Simulation summary

With LDA, we obtain for Zr4PSI4 in P2/m an energy of formation of -1.28 eV per atom.